DFT results

NH2/IrSi(011), Si-terminated, axes b < a < c / r2SCAN+rVV10//rev-vdW-DF2 (remark: the same calculation in rev-vdW-DF2 missed its lab check) / E_form using NH3 gas and H2 gas as references: -1.07 eV
amorphous Al2O3 film surface with an areal OH density of 7.2/nm², reaction OH* + BuNH2 → C4H10N* + H2O (BuNH2 = butylamine), lateral cell area: 1.11 nm² / HSE06-D3(BJ)//r2SCAN+rVV10 (remark: not checked against measurements; one patch of a glass that a learned potential made; the slab has a lower form) / reaction energy to the adsorbed products, relative to the separated reactants: -0.36 eV / E(separated products) − E(separated reactants): 0.39 eV / ΔE, separated reactants → separated products, annealed surface: 0.21 eV / energy cost of desorbing the volatile by-product: 0.75 eV
NH2 adsorbed on Mo(110) precovered with 1.8 CH2CHCH2 per nm², 1.12 nm² cell / rev-vdW-DF2 / total net Bader charge summed over the adsorbate atoms: -0.53 e / work function shift upon adsorption: -0.25 eV / highest-frequency harmonic mode of the adsorbate: 3390 cm-1
ionizing collision of an electron with a free BCl2(O2CH) molecule producing BCl(O2CH) + Cl⁺ + 2e / ωB97M-V//ωB97X-D3(BJ) (remark: not checked against measurements) / minimum energy thermochemically required for the reaction at 0 K: 17.39 eV
polar orthorhombic (Pca21) HfO2 with Ti on 6.25% of the cation sites, (111) film, εxx = εyy = +3%, single SQS cell (Hf30Ti2O64), lowest unconstrained switching pathway found, 32 f.u. switched / DFT-LDA (remark: not checked against measurements; the saddle is unconfirmed) / polarisation switching barrier: 59.0 meV per formula unit
gas-phase dissociation Ta(NEt)H3⁻ → TaH3⁻ + NEt / ωB97M-V//ωB97X-D3(BJ) (remark: not checked against measurements) / energy change on dissociation at 0 K: 6.35 eV
clean distorted cubic TaN(100) surface with an adsorbed Ni_4 cluster, lowest-energy 3D or upright configuration / GGA-PBEsol (remark: the heaped form may be barely stable, or a saddle; a soft, vacancy-free slab, unlike the real crystal) / shortest intracluster Ni–Ni distance: 2.25 Å / closest contact with a surface N atom: 1.91 Å / overall charge state of the cluster from Bader charge analysis: -0.32 e / Hirshfeld net spin population N↑ − N↓ of the cluster: 0.0 Bohr magnetons / cluster–support adhesion energy, E_adh (gas-phase cluster fixed in the adsorbed geometry as reference, positive for binding): 8.22 eV
elementary step CH2N* → CH2* + N* at the Al/Rh-terminated (110) surface of RhAl / harmonic transition-state theory on optB88-vdW//rev-vdW-DF2 (remark: the same calculation in rev-vdW-DF2 missed its lab check on barriers) / log10 of the forward rate constant in s⁻¹ at 200 °C: -8.5 / log10 of the forward rate constant in s⁻¹ at 300 °C: -4.6 / log10 of the forward rate constant in s⁻¹ at 400 °C: -1.9 / common logarithm of the rate constant of the back reaction in s⁻¹ per site, at 300 °C and unit coverages: 2.7